crystal & symmetry & case & theory & remark & result \\
\hline
PtAl3 & Pnma & (100) face, 3.4 Å thick film & mBEEF & - & density of states within about 0.2 eV of the Fermi level 0.426 states/eV per atom \\
SrPt2Si & P6_222 & (11-20) face, 4.1 Å thick film & r²SCAN & - & density of states within about 0.2 eV of the Fermi level 0.335 states/eV per atom \\
Zr5AgIn4 & P4/mmm & (110) face, 8.8 Å thick film & GGA-PBEsol & - & density of states within about 0.2 eV of the Fermi level 1.048 states/eV per atom \\
In2GaTe3 & I4/mmm & (110) surface, 9.1 Å film & GGA-PBEsol & doubtful & density of states within about 0.2 eV of the Fermi level 0.396 states/eV per atom \\
WCrB & Immm & - & GGA-PBEsol & - & density of states within about 0.2 eV of the Fermi level 0.487 states/eV per atom \\
Sr2Au & Pnnm & - & HSE & - & density of states within about 0.2 eV of the Fermi level 0.507 states/eV per atom \\
CaPtAl & Pnma & (100) face, 10.6 Å thick film & GGA-PBEsol & doubtful & density of states within about 0.2 eV of the Fermi level 0.600 states/eV per atom \\
ZrIrCu & Cmcm & (100) face, 8.4 Å thick film & LDA & - & density of states within about 0.2 eV of the Fermi level 0.649 states/eV per atom \\
GaGe2Sb & I-42d & - & PBEsol+D3(BJ) & - & density of states within about 0.2 eV of the Fermi level 0.033 states/eV per atom \\
Ru2NiCuAl4 & I4mm & (100) surface, 4.0 Å film & r2SCAN+rVV10 & - & density of states within about 0.2 eV of the Fermi level 0.604 states/eV per atom \\
Sc4RhPd2Ga & R-3m & (10-10) face, 4.0 Å thick film & r2SCAN+SOC & - & density of states within about 0.2 eV of the Fermi level 0.671 states/eV per atom \\
Ca2Pd2Bi & P4/mbm & (100) surface, 3.9 Å film & HSE & - & density of states within about 0.2 eV of the Fermi level 0.423 states/eV per atom \\
Rh2Ga2Ge & P-3m1 & (10-10) surface, 14.3 Å film & r2SCAN+D3(BJ)-ATM & - & density of states within about 0.2 eV of the Fermi level 0.493 states/eV per atom \\
PtGaGe & F-43m & (110) surface, 6.3 Å film & LDA & doubtful & density of states within about 0.2 eV of the Fermi level 0.341 states/eV per atom \\
SrAu2Ga2Sn & - & film, in (11-20) orientation,, with a thickness of about 9 Å & HSE & - & density of states within about 0.2 eV of the Fermi level 0.366 states/eV per atom \\
TiNbRu2 & P4/mmm & (110) face, 8.6 Å thick film & GGA-PBEsol & doubtful & density of states within about 0.2 eV of the Fermi level 0.782 states/eV per atom \\
SrNiCu2Ga4 & R-3m & (10-10) face, 4.7 Å thick film & HSE03 & doubtful & density of states within about 0.2 eV of the Fermi level 0.318 states/eV per atom \\
LaRu & P63/mmc & (11-20) surface, 9.7 Å film & HSE & doubtful & density of states within about 0.2 eV of the Fermi level 0.479 states/eV per atom \\
V3PdCu & I4mm & - & GGA-PBEsol & - & density of states within about 0.2 eV of the Fermi level 0.896 states/eV per atom; shear modulus (Hill average) 59.44 GPa; Young's modulus (Hill average) 162.3 GPa; elastic constant C11 250.8 GPa; elastic constant C12 182.4 GPa; elastic constant C13 166.7 GPa \\
IrNi5 & Amm2 & (010) face, 6.4 Å thick film & LDA & - & density of states within about 0.2 eV of the Fermi level 1.862 states/eV per atom; spin polarisation near the Fermi level -49.98 %; largest spin moment on one atom 0.783 μB \\
Ca4RhAg3 & R-3m & - & HSE & - & density of states within about 0.2 eV of the Fermi level 0.349 states/eV per atom \\
PdNi4Cu4 & I4/mmm & (100) face, 7.6 Å thick film & PBEsol+SOC & - & density of states within about 0.2 eV of the Fermi level 1.174 states/eV per atom; largest spin moment on one atom 0.634 μB; largest orbital moment on one atom, in size 0.067 μB \\
Sr4ZnIn3 & P4/mmm & (110) surface, 5.6 Å film & LDA & doubtful & density of states within about 0.2 eV of the Fermi level 0.762 states/eV per atom \\
CrIr5 & P4/mmm & (110) face, 3.8 Å thick film & optB88-vdW & - & density of states within about 0.2 eV of the Fermi level 1.881 states/eV per atom \\
LaCoNiAs2 & - & film, in (100) orientation,, with a thickness of about 8 Å & r²SCAN & - & density of states within about 0.2 eV of the Fermi level 0.493 states/eV per atom; spin polarisation near the Fermi level 15.72 %; largest spin moment on one atom 1.260 μB \\
PuRh3 & Pm-3m & (111) face, 6.8 Å thick film & rev-vdW-DF2 & - & density of states within about 0.2 eV of the Fermi level 4.380 states/eV per atom \\
Hf3Pd2In3 & P-62m & - & TASK & - & density of states within about 0.2 eV of the Fermi level 0.544 states/eV per atom \\
Sr3InAlSi2 & Imm2 & (010) face, 9.5 Å thick film & r²SCAN & - & density of states within about 0.2 eV of the Fermi level 0.477 states/eV per atom \\
YScCTe & P6_3mc & - & GAM & - & density of states within about 0.2 eV of the Fermi level 0.279 states/eV per atom \\
SrNiGe2 & R-3m & (11-20) face, 8.0 Å thick film & r2SCAN+rVV10 & - & density of states within about 0.2 eV of the Fermi level 0.567 states/eV per atom \\
Cu3Si & P6_3/mmc & (0001) face, 8.1 Å thick film & LDA & - & density of states within about 0.2 eV of the Fermi level 0.264 states/eV per atom \\
TiHfNbC3 & I4mm & (110) face, 6.7 Å thick film & GGA-PBEsol & - & density of states within about 0.2 eV of the Fermi level 0.254 states/eV per atom \\